Computed values

We ran DD-PBE0 on HSE06 geometries on O replacing As neighboring Se replacing As (O_As–Se_As) in GaAs (charge +1, spin 1/2, about Cs symmetry, nucleus: As with 4 Ga at 2.45 to 2.47 Å, 10.24 Å from the atom with the most spin) (remark: this charge is never the stable one; rough, as it's sensitive to the k-mesh) and found that its arsenic-75 quadrupolar coupling constant CQ is -9.75 MHz.